Computed values

[DFT-r2SCAN] CaCu2AsSb (P3m1): near-Fermi-level density of states (DOS, window half-width ≈ 0.2 eV) = 0.445 states/eV per atom
[HSE12s] KHgBr3 (Pm-3m): B_0 = 28 GPa